First-principles data

Crystal  Symmetry  Theory  Remark  Formation energy [eV/atom]
tetragonal TiVGe  No. 139  r²SCAN+SOC  doubtful: it includes the strain energy of another functional's geometry  -0.64